First-principles data

compound & space group & case & functional & remark & incompressibility [GPa] \\
\hline
Al1 Fe1 Mn1 Ru1 & F-43m & - & optPBE-vdW & not the ground state & 192 \\
Cu1 Nb3 & Pm-3n & in the Nb$_3$Au lattice & DFT (PBEsol) & - & 138 \\
Pt4Cd3Al & I4/mmm & on the lattice of Pt4Zn3Al & HSE06 hybrid DFT & - & 322 \\
C2 N2 Nb1 Ti3 & R-3m & - & PET-OMAD-S (machine-learned potential) & - & 257 \\
Sn2 Ta1 & Fddd & - & r2SCAN meta-GGA & - & 112 \\
Se1 Si1 Zn1 & P3m1 & - & HSE06 hybrid DFT & - & 58 \\
As2 Li1 Pd1 Sr2 & Pmmn & - & MACE-MPA-0 (machine-learned potential) & - & 49 \\
S1 Sn5 Te4 & C2/m & - & PET-MAD-S 1.6 (machine-learned potential) & - & 40 \\
Ti3Pt4 & I4/mmm & - & PET-OMat-S (machine-learned potential) & - & 173 \\
Hf2 Os1 P2 Pd1 & P-4m2 & - & DFT (PBEsol) & - & 174 \\
Ge2 Sn1 Te4 & C2/m & - & PET-MAD-S 1.6 (machine-learned potential) & - & 31 \\
Al9 Ga3 N2 & P-3m1 & - & SevenNet-l3i5 (machine-learned potential) & - & 60 \\
La1 Pd6 Sb1 & P4/mmm & - & r2SCAN meta-GGA & - & 136 \\
Hg4 S1 Te3 & P3m1 & - & PET-OMat-S (machine-learned potential) & - & 36 \\
As1 Ca2 Mg1 N1 & P4/mmm & - & SOGGA & - & 73 \\
Cs3 I4 K1 & Cmmm & - & DFT-LDA & - & 14 \\
Cu2 Mg1 Nb1 & Fm-3m & - & HSE06 hybrid DFT & - & 126 \\
Ti2PtNiSi2 & R3m & - & DFT (PBEsol) & - & 174 \\
Cd5 Mg1 S3 Se3 & P3m1 & - & SevenNet-l3i5 (machine-learned potential) & - & 49 \\
Cr1 Fe4 V5 & P4/mmm & - & SevenNet-l3i5 (machine-learned potential) & - & 232 \\
Ag3Cd2SbO6 & C2/m & - & r2SCAN meta-GGA & - & 112 \\
In2 O1 Ti6 & Fm-3m & - & DFT (PBEsol) & - & 139 \\
Au7 Ga2 In2 & C2/m & - & PET-OMAD-S (machine-learned potential) & - & 95 \\
Hg1 Pb1 S2 & P3m1 & - & DFT (PBEsol) & - & 52 \\